Simulation summary

[PET-OMAD-S (machine-learned potential)] orthorhombic W2MoSi6 [Fmmm]: E_f = -0.50 eV per atom